Calculated properties

[r2SCAN+rVV10] VGe3 (space group Pm-3n): density of electronic states g(E) within roughly 0.2 eV on either side of the Fermi level = 0.508 states/eV per atom, spin polarization near the Fermi level = -8.25 %, largest local magnetic moment (spin contribution) = 1.851 Bohr magnetons
[DFT-r2SCAN] NbWTe4, sheet, +1.5% biaxial strain in its plane: density of electronic states g(E) within roughly 0.2 eV on either side of the Fermi level = 0.580 states/eV per atom, strain energy = 4.045 meV/atom, average in-plane stress σ2D (+ tensile, − compressive) = 1.252 N/m